crystal & symmetry & system & method & VBM depth below vacuum [eV] \\
\hline
GaAl4P3As2 & Imm2 & (100) surface, 7.9 Å film & HSE06@PBE & 5.96 \\